compound  symmetry  theory  remark  energy of mixing from VSn2TaSe8 and VSn2TaTe8 in the P2/m structure [meV/atom]
monoclinic Se3 Sn2 Ta1 Te5 V1  Pm  vdW-DF-cx  doubtful: it includes the strain energy of another functional's geometry  8.043